DFT results

PET-OMat-S (machine-learned potential) run on cubic TaKO₃ finished: polycrystalline shear modulus in the Voigt-Reuss-Hill approximation = 120.9 GPa, VRH-averaged elastic modulus E = 297.8 GPa, max. Γ phonon freq. (computed cell) = 890.7 1/cm, ν (Hill average) = 0.231, polycrystalline longitudinal elastic wave velocity vl = 7.122 km/s, polycrystalline transverse sound velocity = 4.212 km/s; vs experimental value: shear modulus 124 GPa, Young's modulus 316 GPa, Poisson's ratio 0.27